According to r2SCAN, PuNi3-type YIr3 has an intraband plasma frequency of 3.12 eV, an rms Fermi velocity ⟨v_F²⟩^(1/2) of 2.67 ×10⁵ m/s, a ρ0λ product of 14.7 ×10⁻¹⁶ Ω m², a ħω_p,min of 2.97 eV, a maximum plasma frequency of 3.39 eV and a ρλ along the most favorable axis of 13.3 ×10⁻¹⁶ Ω m². According to r2SCAN, Y4Rh2Ag [R-3m] has an intraband plasma frequency of 4.13 eV, an rms Fermi velocity ⟨v_F²⟩^(1/2) of 4.83 ×10⁵ m/s, a ρ0λ product of 14.5 ×10⁻¹⁶ Ω m², a ħω_p,min of 3.96 eV, a maximum plasma frequency of 4.21 eV and a ρλ along the most favorable axis of 14.1 ×10⁻¹⁶ Ω m². According to r2SCAN+rVV10, Y3As2Te [P-3m1, #164] has an intraband plasma frequency of 3.46 eV, an rms Fermi velocity ⟨v_F²⟩^(1/2) of 7.21 ×10⁵ m/s, a ρ0λ product of 30.0 ×10⁻¹⁶ Ω m², a ħω_p,min of 2.15 eV, a maximum plasma frequency of 3.95 eV and a ρλ along the most favorable axis of 23.1 ×10⁻¹⁶ Ω m². At the r2SCAN level, Fe2NiCuN [P4/mmm, #123] shows an intraband plasma frequency of 3.47 eV, an rms Fermi velocity ⟨v_F²⟩^(1/2) of 2.75 ×10⁵ m/s, a ρ0λ product of 13.5 ×10⁻¹⁶ Ω m², a ħω_p,min of 3.47 eV, a maximum plasma frequency of 3.49 eV and a ρλ along the most favorable axis of 13.0 ×10⁻¹⁶ Ω m². According to r2SCAN, ScMgZn11 [C2/m, #12] has an intraband plasma frequency of 5.21 eV, an rms Fermi velocity ⟨v_F²⟩^(1/2) of 8.93 ×10⁵ m/s, a ρ0λ product of 17.1 ×10⁻¹⁶ Ω m², a ħω_p,min of 4.48 eV, a maximum plasma frequency of 6.28 eV and a ρλ along the most favorable axis of 12.1 ×10⁻¹⁶ Ω m². According to r2SCAN, Pa2CH2 [P-3m1, #164] has an intraband plasma frequency of 2.66 eV, an rms Fermi velocity ⟨v_F²⟩^(1/2) of 2.76 ×10⁵ m/s, a ρ0λ product of 20.9 ×10⁻¹⁶ Ω m², a ħω_p,min of 2.58 eV, a maximum plasma frequency of 2.71 eV and a ρλ along the most favorable axis of 20.7 ×10⁻¹⁶ Ω m². According to r2SCAN+rVV10, Na3Cl [P4/mmm, #123] has an intraband plasma frequency of 3.97 eV, an rms Fermi velocity ⟨v_F²⟩^(1/2) of 8.00 ×10⁵ m/s, a ρ0λ product of 25.5 ×10⁻¹⁶ Ω m², a ħω_p,min of 1.45 eV, a maximum plasma frequency of 4.75 eV and a ρλ along the most favorable axis of 18.0 ×10⁻¹⁶ Ω m². According to r2SCAN+rVV10, BaScSb [P4/nmm, #129] has an intraband plasma frequency of 1.78 eV, an rms Fermi velocity ⟨v_F²⟩^(1/2) of 2.59 ×10⁵ m/s, a ρ0λ product of 46.6 ×10⁻¹⁶ Ω m², a ħω_p,min of 1.65 eV, a maximum plasma frequency of 1.84 eV and a ρλ along the most favorable axis of 45.9 ×10⁻¹⁶ Ω m². According to r2SCAN, SrNiRhP2 [I-4m2, #119] has an intraband plasma frequency of 4.49 eV, an rms Fermi velocity ⟨v_F²⟩^(1/2) of 4.35 ×10⁵ m/s, a ρ0λ product of 11.4 ×10⁻¹⁶ Ω m², a ħω_p,min of 3.26 eV, a maximum plasma frequency of 5.00 eV and a ρλ along the most favorable axis of 8.91 ×10⁻¹⁶ Ω m². At the r2SCAN level, Lu2AlSi2 [Immm, #71] shows an intraband plasma frequency of 4.47 eV, an rms Fermi velocity ⟨v_F²⟩^(1/2) of 5.68 ×10⁵ m/s, a ρ0λ product of 15.3 ×10⁻¹⁶ Ω m², a ħω_p,min of 3.35 eV, a maximum plasma frequency of 5.64 eV and a ρλ along the most favorable axis of 10.1 ×10⁻¹⁶ Ω m². At the r2SCAN level, RuPd3Pt4 [I4/mmm, #139] shows an intraband plasma frequency of 3.72 eV, an rms Fermi velocity ⟨v_F²⟩^(1/2) of 2.36 ×10⁵ m/s, a ρ0λ product of 9.89 ×10⁻¹⁶ Ω m², a ħω_p,min of 3.55 eV, a maximum plasma frequency of 3.80 eV and a ρλ along the most favorable axis of 9.61 ×10⁻¹⁶ Ω m². According to r2SCAN+rVV10, Na2Cr2VTe6 [C2/m, #12] has an intraband plasma frequency of 2.12 eV, an rms Fermi velocity ⟨v_F²⟩^(1/2) of 4.22 ×10⁵ m/s, a ρ0λ product of 50.9 ×10⁻¹⁶ Ω m², a ħω_p,min of 0.44 eV, a maximum plasma frequency of 2.75 eV and a ρλ along the most favorable axis of 31.6 ×10⁻¹⁶ Ω m².